Calculated properties

orthorhombic Ag<sub>2</sub>AsK<sub>4</sub>P (Amm2, No. 38) / HSE06+D3(BJ) / theoretical band gap: 1.81 eV